Calculated properties

Na3HTe [P63/mmc] / Boltzmann equation in r²SCAN / ratio of coherence conductivity κ_c to total lattice thermal conductivity κ_L at 300 K (BTE with the r2SCAN functional) 18.00 % / lattice thermal conductivity anisotropy ratio κ_max/κ_min at 300 K (BTE, r2SCAN) 1.59 / smallest principal value of the lattice thermal conductivity tensor at 300 K from the Boltzmann transport equation with r²SCAN 1.05 W m-1 K-1 / mean relative phonon linewidth at 300 K (BTE, r2SCAN) 4.90 % / r2SCAN BTE lattice thermal conductivity at 300 K, averaged over x, y and z 1.25 W m-1 K-1
Zr₃N₄ (zirconium(IV) nitride) [R3̄m, No. 166] / HSE / net magnetic moment μ 0.00 μB/atom
Heusler Ru₂HfSn [Fm3̄m, No. 225] / r²SCAN+rVV10 / density 12.75 g/cc / decomposition energy (negative if stable) -163 meV/atom / E_coh 6.60 eV atom⁻¹
LiCrO₂ (lithium chromium oxide) [Pnma, No. 62], temperature: 300, grain: 20 / r²SCAN / four-phonon (4ph) share of scattering among the phonons responsible for heat transport at 300 K from the Peierls–Boltzmann equation in r2SCAN 8.2 % / Λ_50 at 300 K (phonon BTE, r2SCAN) 26.2 nm
AgGa2P5 [I-42m] / HSE06+D3 / volume 19.1 Å^3/atom
Hf₂ZrB₄N [R3̄m, No. 166], spin-orbit: if heavy / the Boltzmann equation for a metal (r²SCAN, scaled by Ziman's formula, with PBEsol's spin-orbit correction) / ρ_ph(77 K) from Ziman's formula (r2SCAN, with any SOC correction) 1.10 μΩ cm
EuZnGaSi₅As₂ [P3̄m1, No. 164] / r²SCAN / elastic shear modulus 53 GPa / E 129 GPa
Tb4Ga2O9 [P21/c] / HSE (remark: 4f levels left out) / theoretical bandgap 5.08 eV
TiNb2C3 [C2/m] / PBEsol with the coupling to phonons / Sommerfeld coefficient 7.40 mJ/(mol K²)
Bi₇Ga₂O₁₁ [Cc, No. 9] / r²SCAN+rVV10 / formation energy -1.35 eV atom⁻¹
Pt₂Al₃O₆H(0001) surface [P3̄m1, No. 164] / r²SCAN+D4 / surface energy per unit area 0.89 J/m^2
ScNb3O6 [P-62m] / r²SCANh / net magnetic moment μ 0.00 μB/atom
K₂Pt₂Ge [Immm, No. 71] / r²SCAN / volume 24.3 Å^3/atom
Ba3In2Te4 [P-3m1], carriers: holes, per-atom: 0.05 / r²SCAN / r2SCAN T_c for p-type doping of 0.05 holes per atom 2.1 K / r2SCAN-based critical temperature for superconductivity in anisotropic theory under p-type doping of 0.05 holes per atom 2.1 K / electron-phonon coupling strength calculated with r2SCAN at a hole concentration of 0.05 per atom 0.77 / ω_log (r2SCAN, 0.05 holes/atom) 4.5 meV
La₄Re₆O₁₉ [I23, No. 197], wavelength: 633, thickness: 10 / r²SCAN / total solar absorptance of a smooth, flat surface 77 % / visible light transmittance of a film 10 nm thick 81 % / ⟨σ_abs⟩/V over the 400–700 nm band for a small sphere in H₂O 6.7 μm² per μm³ / ⟨σ_abs⟩/V over the 700–1350 nm band for a small sphere in H₂O 8.5 μm² per μm³ / ⟨ε_2^inter⟩ (λ = 800–2500 nm) 7.6
MgTi₃N₄ [Pm3̄m, No. 221] / G0W0@r²SCAN / G0W0 electron lifetime at 2 eV 3.0 fs / electron IMFP at 2 eV (G0W0) 0.6 nm / electron IMFP at 5 eV (G0W0) 0.5 nm / G0W0 hole lifetime at 2 eV 10.4 fs / hole IMFP at 2 eV (G0W0) 4.0 nm